Formula, Space group, Case, Theory, Result
tetragonal PbTiO3, P4mm, -, PBEsol, energy relative to the Pm-3m structure -16.01 meV/atom
Na2Sb2TeSe3, Pm, (001) in-plane biaxial strain of -1%, PBEsol, volume 26.4 Å³/atom
YbAu2In, Fm-3m, -, LDA (VWN), calculated band gap 0.00 eV
Ni2SeS, P-6m2, -, PBEsol, bulk modulus 148 GPa